First-principles data

| crystal | symmetry | theory | reflectivity (450 nm) [%] | reflectivity (550 nm) [%] | reflectivity (633 nm) [%] | reflectivity (650 nm) [%] |
|---|---|---|---|---|---|---|
| Sc$_{6}$Ag$_{2}$CO | Fm-3m | DFT (r2SCAN) | 41 | 45 | 41 | 43 |
| Ba$_{3}$La$_{3}$MgTe$_{8}$ | R-3m | r²SCAN+rVV10 | 28 | 24 | 20 | 19 |
| BaAu$_{2}$Zn$_{3}$ | P6/mmm | DFT (r2SCAN) | 66 | 72 | 75 | 75 |
| Sr$_{2}$Rh$_{4}$GaSb$_{3}$ | P-4m2 | DFT (r2SCAN) | 47 | 52 | 54 | 55 |
| Zr$_{4}$BS$_{3}$ | Cmmm | DFT (r2SCAN) | 35 | 49 | 54 | 55 |
| CrRhO$_{4}$ | Cmmm | r²SCAN+U | 26 | 20 | 20 | 21 |
| Sc$_{3}$RhGa$_{12}$ | P4/mmm | DFT (r2SCAN) | 64 | 67 | 65 | 65 |
| Sr$_{2}$Pt$_{2}$Zn | Immm | DFT (r2SCAN) | 41 | 42 | 41 | 44 |
| Sr2Pt | P-62m | DFT (r2SCAN) | 29 | 54 | 61 | 60 |
| Ta$_{3}$RhIr$_{2}$ | P4/mmm | DFT (r2SCAN) | 56 | 52 | 46 | 44 |
| RhSnS4 | C2/m | r²SCAN+rVV10 | 39 | 31 | 25 | 23 |
| Pt$_{9}$GaSn$_{2}$ | P4/mmm | DFT (r2SCAN) | 60 | 63 | 64 | 64 |